Calculated properties

HfTe4 [P4/mcc] was studied in vdW-DF-cx (remark: doubtful: it includes the strain energy of another functional's geometry), where its E_f equals -0.49 eV/atom.
Within r2SCAN meta-GGA, Pd6SnTe2 [P-62m] (remark: doubtful: it includes the strain energy of another functional's geometry) is found to have an E_f of -0.31 eV/atom.
Within DFT (PBEsol), SnBa2Te3 [C2/c, no. 15] is found to have an E_f of -1.24 eV/atom.
Within vdW-DF3-opt1, Sr4Ba3 [I4/mmm, no. 139] (remark: doubtful: it includes the strain energy of another functional's geometry) is found to have an E_f of 0.03 eV/atom.
NiB4 [R-3m, no. 166] was studied in HSE06 hybrid DFT (remark: doubtful: it includes the strain energy of another functional's geometry), where its E_f equals -0.03 eV/atom.
Ga3N2P [C2] was studied in OFR2 (remark: doubtful: it includes the strain energy of another functional's geometry), where its E_f equals -0.45 eV/atom.
Within rVV10, Hf2WSi2 [P4/mbm] (remark: doubtful: it includes the strain energy of another functional's geometry) is found to have an E_f of -0.61 eV/atom.
Zn2RuLa4 [C2/m, no. 12] was studied in rev-vdW-DF2 (remark: doubtful: it includes the strain energy of another functional's geometry), where its E_f equals -0.26 eV/atom.
CoPTe [Pmn21, no. 31] was studied in HSE06 hybrid DFT (remark: doubtful: it includes the strain energy of another functional's geometry), where its E_f equals -0.27 eV/atom.
Within DFT (PBEsol), Co5MnV2Ta4 [Amm2, no. 38] is found to have an E_f of -0.30 eV/atom.
Within LAK, CuAu5Mg4 [P4/mmm, no. 123] (remark: doubtful: it includes the strain energy of another functional's geometry) is found to have an E_f of -0.42 eV/atom.
1T-chromium ditelluride was studied in rev-vdW-DF2, where its E_f equals -0.15 eV/atom.